Relaxed structures from a DFT study of interstitial Li at the threading screw (c-type) dislocation in AlN (P63mc)

They can include metastable forms and reference structures, such as a clean host or a free molecule. Learned potentials proposed many of the starting structures, and made any amorphous part.

The defect in the dipole's cell (Al336LiN336, charge -1), relaxed in r2SCAN:
673
Lattice="17.0646 -18.8737 2.4891 20.2065 18.8737 -2.4891 0 0 9.9566" pbc="T T T"
N 26.655 11.677 -1.408
N 17.386 11.681 -1.311
N 15.854 14.354 -1.275
N 20.475 11.688 -1.188
N 23.567 11.691 -1.223
N 18.938 14.399 -1.068
Al 14.23 9.911 -1.017
N 22.034 14.397 -1.027
Al 26.676 9.872 -0.867
Al 15.795 7.236 -0.82
Al 17.354 9.89 -0.755
Al 15.804 12.559 -0.803
N 20.487 17.1 -0.765
Al 25.109 7.189 -0.745
Al 23.566 9.884 -0.682
Al 25.133 12.573 -0.662
Al 17.334 4.512 -0.558
Al 18.896 7.193 -0.644
Al 22.005 7.186 -0.62
Al 20.46 9.884 -0.643
Al 18.916 12.581 -0.601
Al 22.024 12.579 -0.556
Al 20.44 4.498 -0.472
Al 23.556 4.487 -0.53
Al 17.367 15.268 -0.465
Al 20.481 15.271 -0.359
N 34.406 1.802 -0.221
N 4.922 4.512 -0.102
N 31.266 1.852 0.024
Al 1.824 0.884 0.111
Al 4.916 0.886 0.103
N 7.984 4.63 0.099
Al 14.093 -0.918 0.196
Al 26.477 -0.934 0.192
Al 35.983 0.878 0.169
N 9.338 2.093 0.183
N 32.84 4.512 0.226
Al 7.954 0.933 0.258
Al 32.797 0.895 0.308
N 9.598 7.228 0.4
Al 15.752 -3.58 0.489
Al 25.053 -3.596 0.477
Al 6.462 3.605 0.486
N 11.157 9.92 0.54
N 11.067 -4.51 0.605
N 11.157 4.527 0.589
N 29.786 -4.495 0.671
Al 29.6 -1.362 0.678
Al 11.063 1.512 0.678
N 29.702 4.497 0.676
Al 12.658 -3.53 0.826
Al 7.981 6.366 0.807
N 12.707 7.228 0.761
Al 26.591 -6.335 0.869
Al 28.07 -3.779 0.871
Al 31.305 3.509 0.904
Al 9.451 3.791 0.887
N 28.185 7.191 0.882
N 14.259 9.923 0.886
N 12.866 1.98 1.036
N 26.638 9.875 1.033
N 7.991 -4.49 1.066
N 26.577 4.535 1.122
N 14.272 4.571 1.097
N 15.811 7.225 1.081
N 17.369 9.899 1.143
N 15.835 12.594 1.09
Al 11.132 -6.295 1.184
N 31.413 -1.869 1.157
N 9.576 -1.735 1.237
N 27.992 1.862 1.23
Al 11.117 6.327 1.167
N 25.067 7.201 1.15
N 23.544 9.897 1.218
N 25.106 12.593 1.24
Al 9.575 -9.003 1.324
Al 29.743 -6.266 1.278
N 17.33 4.483 1.342
Al 29.776 6.265 1.279
N 18.895 7.185 1.256
N 21.987 7.184 1.281
Al 12.672 9.024 1.318
N 20.457 9.89 1.257
N 18.931 12.596 1.298
N 22.017 12.597 1.343
N 4.923 -4.48 1.362
N 20.423 4.476 1.429
N 23.518 4.479 1.37
N 17.415 15.298 1.429
Al 9.574 -3.619 1.52
N 6.452 -1.776 1.541
N 25.02 1.773 1.545
Al 28.225 8.972 1.472
Al 14.228 11.718 1.483
N 20.493 15.296 1.539
Al 8.026 -6.307 1.56
N 15.748 1.757 1.577
Al 28.159 3.637 1.582
Al 12.696 3.699 1.559
Al 26.646 6.314 1.643
Al 14.23 6.362 1.577
Al 15.785 9.022 1.628
Al 31.34 -3.601 1.664
N 3.38 -1.773 1.688
N 34.427 -1.76 1.688
N 18.85 1.775 1.66
N 21.946 1.773 1.659
Al 25.105 8.985 1.725
Al 26.664 11.644 1.676
Al 17.326 6.306 1.814
Al 18.897 8.988 1.807
Al 22.006 8.984 1.841
Al 17.359 11.684 1.765
Al 15.819 14.374 1.772
Al 6.487 -3.611 1.93
Li 29.483 0.98 1.874
Al 15.758 3.616 1.913
Al 25.091 3.6 1.94
Al 20.439 6.292 1.911
Al 23.547 6.29 1.857
Al 20.466 11.677 1.888
Al 23.57 11.678 1.856
N 17.266 -0.926 1.981
N 20.364 -0.922 1.959
N 23.416 -0.933 1.965
N 26.342 -0.929 2.027
N 1.818 0.923 2.01
N 4.919 0.932 2.009
Al 18.933 14.367 2.012
Al 3.382 -3.604 2.095
N 14.069 -0.972 2.115
N 7.959 0.946 2.123
N 35.968 0.925 2.063
Al 18.867 3.606 2.069
Al 21.979 3.599 2.076
Al 22.035 14.37 2.051
N 18.844 -3.613 2.246
Al 7.899 -0.882 2.234
Al 10.678 -0.704 2.212
Al 26.589 0.903 2.163
N 32.757 0.946 2.236
Al 14.118 0.954 2.187
N 18.877 -14.376 2.343
N 21.948 -3.619 2.253
Al 32.782 -0.952 2.33
N 29.173 -0.823 2.289
Al 17.292 0.915 2.329
Al 23.503 0.907 2.32
Al 20.513 17.063 2.309
N 15.753 -14.38 2.439
N 20.411 -6.301 2.427
N 15.734 -3.618 2.384
N 25.054 -3.632 2.385
Al 1.829 -0.91 2.399
Al 4.917 -0.909 2.352
Al 35.987 -0.912 2.41
Al 20.401 0.912 2.351
N 10.981 1.014 2.444
N 6.481 3.629 2.392
N 17.315 -11.693 2.52
N 20.425 -11.68 2.487
N 18.865 -8.994 2.517
N 21.971 -8.98 2.546
N 17.305 -6.303 2.486
N 23.524 -6.31 2.515
N 23.521 -11.639 2.604
N 15.761 -9.007 2.634
N 14.202 -11.682 2.7
N 25.091 -8.99 2.726
N 14.201 -6.344 2.69
N 12.63 -3.682 2.731
N 28.137 -3.725 2.728
Al 15.716 -1.767 2.722
Al 18.828 -1.782 2.651
Al 21.904 -1.786 2.655
Al 24.917 -1.788 2.746
Al 3.368 1.784 2.689
N 9.555 3.712 2.745
N 8.027 6.342 2.708
N 26.629 -6.33 2.77
Al 27.816 -1.884 2.765
Al 6.447 1.793 2.784
Al 34.393 1.753 2.821
N 31.263 3.635 2.813
Al 17.324 -15.298 2.892
Al 20.43 -15.293 2.866
N 12.641 -9 2.89
Al 20.4 -4.483 2.897
Al 18.876 -12.599 3.039
N 11.076 -11.685 3
Al 17.308 -4.483 2.96
Al 23.496 -4.491 2.969
Al 9.496 1.866 3.049
Al 4.913 4.491 2.974
Al 14.211 -15.308 3.06
Al 15.772 -12.606 3.143
Al 21.971 -12.582 3.083
Al 17.327 -9.906 3.146
Al 20.42 -9.888 3.106
Al 18.867 -7.189 3.065
Al 21.959 -7.179 3.086
N 11.086 -6.309 3.084
N 11.157 6.3 3.068
Al 23.509 -9.863 3.219
N 9.537 -8.995 3.223
Al 15.782 -7.213 3.193
N 29.79 -6.231 3.182
Al 14.232 -4.544 3.175
Al 26.575 -4.524 3.245
Al 7.979 4.539 3.23
N 29.734 6.29 3.184
N 12.708 8.999 3.218
Al 14.227 -9.902 3.33
Al 25.055 -7.192 3.264
Al 12.718 -1.962 3.321
Al 32.872 4.497 3.26
Al 12.668 -12.598 3.387
N 9.434 -3.725 3.388
Al 31.32 1.88 3.378
N 28.194 8.981 3.372
N 14.265 11.708 3.381
Al 26.634 -9.852 3.469
Al 12.677 -7.214 3.481
N 7.966 -6.332 3.461
N 12.662 3.538 3.456
N 28.072 3.724 3.462
N 14.243 6.29 3.471
N 26.603 6.333 3.543
Al 9.565 7.218 3.471
N 15.805 8.995 3.527
Al 11.122 -9.91 3.628
Al 28.191 -7.149 3.573
N 31.407 -3.504 3.579
N 25.084 8.994 3.625
Al 11.124 9.925 3.617
N 26.647 11.664 3.576
Al 11.103 -4.525 3.672
Al 11.072 4.52 3.687
Al 29.744 4.49 3.748
N 17.339 6.279 3.714
N 18.911 8.975 3.707
N 22.003 8.981 3.742
N 17.391 11.673 3.661
N 15.892 14.359 3.662
Al 9.572 -7.22 3.844
Al 29.742 -4.413 3.753
N 6.449 -3.575 3.84
N 10.967 -1.358 3.808
N 15.772 3.572 3.804
N 20.438 6.275 3.811
N 23.529 6.278 3.76
Al 12.66 7.217 3.85
N 20.479 11.683 3.789
N 23.566 11.694 3.756
N 29.578 1.266 3.868
N 25.056 3.58 3.852
N 18.96 14.381 3.912
N 3.369 -3.575 3.995
Al 29.478 -0.592 4.037
N 26.515 0.857 4.047
N 18.868 3.579 3.967
N 21.965 3.575 3.976
Al 28.217 7.187 3.953
Al 14.223 9.914 3.962
N 22.046 14.396 3.952
N 7.922 -0.861 4.081
N 14.105 0.872 4.101
Al 26.668 9.867 4.116
Al 7.982 -4.6 4.184
Al 9.298 -2.057 4.21
N 17.285 0.881 4.222
N 23.481 0.874 4.223
Al 27.943 2.005 4.2
Al 14.189 4.503 4.151
Al 26.603 4.577 4.229
Al 15.77 7.207 4.157
Al 25.088 7.212 4.236
Al 17.348 9.88 4.221
Al 15.818 12.56 4.158
N 20.544 17.096 4.21
N 1.848 -0.876 4.296
N 4.912 -0.873 4.25
N 36.057 -0.869 4.299
N 33.012 -0.843 4.258
N 20.395 0.881 4.25
Al 12.435 1.774 4.255
Al 18.883 7.188 4.332
Al 20.455 9.881 4.336
Al 23.559 9.891 4.298
Al 25.133 12.576 4.317
Al 4.925 -4.508 4.441
Al 17.302 4.502 4.417
Al 23.531 4.497 4.448
Al 21.993 7.189 4.36
Al 18.921 12.569 4.38
Al 22.026 12.579 4.423
N 18.857 -1.813 4.55
Al 20.422 4.498 4.506
Al 17.401 15.255 4.509
N 15.783 -1.824 4.616
N 21.946 -1.816 4.555
N 25.033 -1.819 4.646
N 3.406 1.814 4.589
Al 15.688 1.811 4.596
Al 25.051 1.802 4.644
Al 20.497 15.268 4.616
Al 6.457 -1.808 4.68
N 28.12 -1.796 4.688
Al 31.505 -1.793 4.681
Al 34.513 -1.813 4.729
N 6.537 1.817 4.685
Al 18.841 1.812 4.73
Al 21.955 1.808 4.737
N 34.498 1.833 4.713
N 17.32 -15.265 4.791
N 20.436 -15.26 4.766
N 20.414 -4.504 4.797
Al 3.386 -1.81 4.774
N 18.879 -12.58 4.939
N 17.312 -4.512 4.858
N 23.532 -4.508 4.871
N 9.716 1.869 4.907
N 4.948 4.505 4.876
N 14.195 -15.27 4.955
N 15.761 -12.585 5.043
N 21.989 -12.565 4.984
N 17.324 -9.903 5.046
N 20.43 -9.884 5.007
N 18.871 -7.2 4.965
N 21.981 -7.188 4.987
Al 20.404 -0.88 5.042
N 23.54 -9.865 5.118
N 15.779 -7.237 5.091
N 14.257 -4.623 5.07
N 26.669 -4.489 5.137
Al 17.323 -0.878 5.055
Al 23.488 -0.874 5.067
Al 26.603 -0.878 5.098
Al 1.851 0.886 5.088
Al 4.957 0.884 5.092
Al 36.036 0.885 5.136
N 8.063 4.528 5.121
Al 17.325 -17.095 5.203
N 14.207 -9.892 5.228
N 25.102 -7.187 5.161
N 12.908 -2.083 5.154
Al 14.292 -0.922 5.224
Al 8.146 0.928 5.187
N 31.587 2.058 5.202
N 32.918 4.605 5.157
N 12.646 -12.562 5.279
Al 18.868 -3.579 5.326
Al 21.965 -3.581 5.329
Al 33 0.924 5.321
Al 18.878 -14.397 5.42
N 26.67 -9.865 5.368
N 12.647 -7.218 5.382
Al 15.778 -3.597 5.45
N 9.61 7.213 5.368
Al 15.768 -14.407 5.516
N 11.091 -9.901 5.529
N 28.238 -7.166 5.471
Al 20.42 -6.279 5.506
Al 25.064 -3.575 5.469
Al 6.487 3.588 5.481
N 11.155 9.905 5.517
Al 17.329 -11.705 5.597
Al 20.425 -11.687 5.565
Al 18.876 -8.99 5.595
Al 21.97 -8.973 5.628
Al 17.329 -6.291 5.561
Al 23.522 -6.275 5.6
N 11.09 -4.516 5.57
N 11.177 4.521 5.58
Al 23.513 -11.659 5.692
Al 15.789 -9.014 5.713
N 9.542 -7.211 5.744
N 29.822 -4.42 5.656
Al 11.187 -1.495 5.656
Al 29.849 1.505 5.733
N 29.736 4.483 5.652
N 12.703 7.212 5.746
Al 14.228 -11.695 5.771
Al 25.078 -8.969 5.805
Al 14.262 -6.357 5.784
Al 26.634 -6.264 5.839
Al 28.172 -3.454 5.793
Al 9.585 3.543 5.807
Al 8.021 6.309 5.778
Al 12.795 -3.779 5.861
Al 31.454 3.742 5.938
N 28.188 7.196 5.854
N 14.26 9.902 5.861
Al 12.676 -9.01 5.968
N 9.386 -1.968 6.021
N 27.998 1.935 6.047
N 14.259 4.501 6.033
N 26.649 9.894 6.015
Al 11.122 -11.699 6.084
Al 11.131 -6.315 6.15
N 7.98 -4.558 6.087
N 26.591 4.548 6.131
N 15.805 7.202 6.053
N 25.073 7.209 6.135
N 17.375 9.874 6.119
N 15.863 12.536 6.057
Al 29.734 -6.225 6.244
N 12.673 1.75 6.2
Al 11.114 6.305 6.157
N 18.899 7.178 6.233
N 20.461 9.887 6.236
N 23.549 9.902 6.198
N 25.118 12.604 6.216
Al 9.576 -9.007 6.3
N 4.926 -4.475 6.34
N 17.332 4.485 6.32
N 23.528 4.47 6.35
Al 29.777 6.276 6.253
N 21.992 7.182 6.261
Al 12.672 9.01 6.296
N 18.936 12.587 6.28
N 22.023 12.599 6.323
N 20.431 4.474 6.407
Al 14.236 11.695 6.449
N 17.409 15.282 6.414
Al 9.555 -3.685 6.545
N 25.086 1.739 6.549
N 15.798 1.785 6.5
Al 12.675 3.632 6.487
Al 14.224 6.316 6.53
Al 28.231 8.981 6.45
N 20.498 15.296 6.515
Al 8.021 -6.349 6.564
N 31.664 -1.834 6.557
N 34.596 -1.793 6.626
N 6.507 -1.746 6.576
N 18.873 1.776 6.631
N 21.974 1.768 6.64
Al 28.164 3.65 6.583
Al 26.652 6.329 6.634
Al 15.784 9.003 6.6
Al 31.394 -3.67 6.682
N 3.412 -1.77 6.674
Al 25.113 8.996 6.706
Al 17.374 11.653 6.746
Al 26.687 11.677 6.654
Al 17.329 6.304 6.792
Al 23.554 6.287 6.837
Al 18.904 8.979 6.786
Al 22.012 8.983 6.82
Al 23.58 11.685 6.834
Al 15.867 14.277 6.785
Al 6.496 -3.606 6.909
N 20.415 -0.922 6.94
Al 15.766 3.62 6.89
Al 25.104 3.588 6.92
Al 20.444 6.289 6.89
Al 20.474 11.676 6.868
N 26.742 -1.003 7.036
N 17.321 -0.925 6.959
N 23.526 -0.932 6.958
N 1.856 0.925 6.989
N 4.969 0.934 6.987
N 36.034 0.925 7.043
Al 18.876 3.606 7.044
Al 18.939 14.365 6.988
Al 22.044 14.373 7.029
N 17.367 -17.057 7.101
Al 3.392 -3.602 7.078
N 14.287 -0.933 7.088
Al 26.728 0.919 7.147
N 8.171 0.983 7.108
Al 21.988 3.596 7.057
N 18.865 -3.612 7.226
N 21.973 -3.618 7.228
Al 8.137 -0.944 7.181
Al 30.383 -0.697 7.194
Al 11.563 0.731 7.179
Al 14.348 0.895 7.197
N 32.991 0.918 7.187
N 18.895 -14.374 7.321
Al 4.964 -0.907 7.336
Al 17.334 0.917 7.303
Al 20.426 0.912 7.33
Al 23.541 0.907 7.309
Al 20.514 17.06 7.295
N 15.783 -14.365 7.416
N 20.422 -6.301 7.406
N 15.76 -3.62 7.356
N 25.089 -3.631 7.36
N 11.272 -0.987 7.414
Al 1.868 -0.908 7.382
Al 33.146 -0.906 7.359
Al 36.079 -0.913 7.398
N 6.504 3.625 7.377
N 17.327 -11.686 7.498
N 20.439 -11.682 7.466
N 18.874 -8.993 7.495
N 21.983 -8.986 7.526
N 17.316 -6.304 7.462
N 23.536 -6.303 7.498
N 29.963 0.998 7.466
N 23.547 -11.669 7.588
N 15.771 -8.996 7.613
Al 18.869 -1.781 7.633
Al 21.968 -1.785 7.629
N 14.225 -11.651 7.671
N 25.1 -8.992 7.701
N 14.218 -6.329 7.685
N 26.653 -6.325 7.727
N 12.69 -3.696 7.719
N 28.22 -3.655 7.712
Al 15.795 -1.784 7.743
Al 25.097 -1.776 7.681
Al 3.401 1.786 7.665
Al 6.522 1.775 7.718
N 9.612 3.694 7.713
N 8.039 6.35 7.67
Al 20.448 -15.292 7.843
Al 34.484 1.782 7.834
N 31.342 3.692 7.8
Al 17.344 -15.293 7.869
N 12.645 -8.99 7.868
Al 17.325 -4.487 7.934
Al 20.419 -4.481 7.875
Al 14.245 -15.283 8.02
Al 18.886 -12.597 8.018
N 11.088 -11.676 7.988
Al 18.876 -7.189 8.043
Al 23.521 -4.477 7.953
Al 12.749 -1.85 8.016
Al 4.926 4.484 7.956
Al 15.785 -12.593 8.118
Al 21.984 -12.59 8.064
Al 17.334 -9.9 8.126
Al 20.428 -9.89 8.085
Al 21.971 -7.18 8.064
N 11.09 -6.283 8.051
N 29.78 -6.279 8.147
Al 31.406 1.846 8.139
N 11.161 6.319 8.058
Al 23.523 -9.878 8.194
N 9.541 -8.978 8.202
Al 15.793 -7.205 8.18
Al 25.072 -7.187 8.23
Al 14.263 -4.527 8.202
Al 26.618 -4.51 8.172
Al 8.008 4.552 8.16
N 29.734 6.27 8.151
N 12.712 9.005 8.196
Al 14.238 -9.882 8.31
Al 28.162 -1.922 8.288
Al 9.523 1.973 8.305
Al 32.915 4.51 8.293
N 28.198 8.973 8.35
Al 12.709 -12.543 8.372
Al 26.634 -9.868 8.444
N 9.587 -3.52 8.443
N 12.815 3.738 8.358
N 14.284 6.344 8.431
N 14.27 11.695 8.353
Al 12.681 -7.202 8.454
N 8.006 -6.274 8.458
N 31.459 -3.768 8.531
N 28.175 3.542 8.481
N 26.636 6.284 8.527
Al 9.566 7.218 8.454
N 15.819 9.009 8.502
Al 11.124 -9.896 8.609
Al 28.185 -7.17 8.553
Al 11.144 4.533 8.646
N 25.097 8.983 8.602
Al 11.122 9.911 8.597
Al 11.175 -4.504 8.669
Al 29.767 -4.495 8.737
Al 29.797 4.472 8.741
N 17.353 6.287 8.695
N 23.542 6.269 8.735
N 18.916 8.979 8.687
N 22.008 8.979 8.72
Al 9.588 -7.2 8.835
N 6.478 -3.561 8.8
N 29.911 -1.372 8.778
N 11.278 1.38 8.781
N 15.804 3.585 8.801
N 25.082 3.556 8.817
N 20.448 6.275 8.79
Al 12.677 7.229 8.816
N 18.89 3.579 8.943
Al 28.229 7.177 8.94
N 3.384 -3.573 8.976
N 14.325 0.874 9.045
N 21.983 3.572 8.955
Al 8.063 -4.49 9.141
N 8.146 -0.859 9.096
N 26.651 0.812 9.053
Al 14.271 4.61 9.149
N 4.965 -0.872 9.228
N 33.018 -0.881 9.198
N 17.342 0.881 9.202
N 20.422 0.88 9.228
N 23.521 0.869 9.201
Al 12.951 2.07 9.18
Al 26.659 4.5 9.197
Al 31.579 -2.034 9.277
Al 9.82 -1.761 9.253
N 1.856 -0.88 9.279
N 36.042 -0.884 9.296
Al 4.953 -4.496 9.417
Al 28.19 1.835 9.369
N 18.828 -1.812 9.531
N 21.923 -1.822 9.522
N 24.987 -1.851 9.562
Al 6.564 -1.801 9.594
N 15.7 -1.809 9.645
N 3.373 1.814 9.563
N 6.456 1.832 9.614
Al 15.798 1.817 9.637
Al 25.116 1.791 9.608
N 20.452 -15.259 9.743
Al 3.414 -1.808 9.745
Al 18.879 1.813 9.716
Al 21.984 1.805 9.717
N 17.34 -15.26 9.77
N 17.286 -4.503 9.836
N 20.4 -4.503 9.775
Al 34.489 -1.82 9.753
N 14.225 -15.256 9.927
N 18.882 -12.576 9.918
N 18.859 -7.195 9.944
N 23.511 -4.515 9.852
N 12.519 -1.856 9.875
N 15.768 -12.573 10.019
N 21.992 -12.572 9.964
N 17.318 -9.891 10.025
N 20.426 -9.885 9.985
N 21.969 -7.192 9.963
Al 17.283 -0.877 10.043
Al 20.387 -0.883 10.016
Al 23.467 -0.891 10.022
N 23.532 -9.876 10.091
N 15.754 -7.203 10.076
N 25.076 -7.225 10.13
N 26.585 -4.62 10.068
N 14.175 -4.519 10.093
N 27.891 -2.08 10.108
Al 17.364 -17.088 10.185
N 14.206 -9.881 10.209
N 12.666 -12.555 10.271
N 26.665 -9.871 10.347
Al 18.852 -3.578 10.303
Al 21.952 -3.582 10.308
Al 18.891 -14.393 10.399
N 12.633 -7.206 10.352
Al 15.787 -14.393 10.493
Al 20.428 -11.688 10.543
N 11.09 -9.898 10.506
N 28.224 -7.187 10.46
Al 17.317 -6.282 10.544
Al 20.412 -6.278 10.483
Al 17.332 -11.695 10.576
Al 18.872 -8.986 10.573
Al 21.966 -8.976 10.603
Al 23.512 -6.285 10.57
Al 23.517 -11.665 10.661
Al 15.78 -8.993 10.693
N 9.545 -7.203 10.731
Al 14.239 -11.682 10.759
Al 25.065 -8.99 10.782
Al 14.22 -6.301 10.756
Al 12.673 -8.998 10.946
Al 11.122 -11.701 11.058
N 17.329 -17.064 12.085
